Within r2SCAN+rVV10, CuSnO2 (P4mm) (+3% (001) biaxial strain) is found to have a computed bandgap energy of 0.00 eV.